Cl transport along the coincidence interface of Rh(111) with β-Si3N4(0001), 25:3 lattice match, 30° rotation, strains of 2% and 2% in Si3N4 by RPBE (remark: the same calculation in r2SCAN missed its lab check; an idealized interface) → substitutional Cl energy relative to the most stable Cl site there 0.20 eV, ΔE(Cl_Rh–V_Rh) vs. the lowest-energy Cl configuration there 0.00 eV, Cl interstitial(cy) energy relative to the Cl ground-state configuration there 0.86 eV